Simulation summary

r²SCAN predicts that ZrTi5AlAs2 [Amm2] has an atomic volume of 17.1 Å³/atom.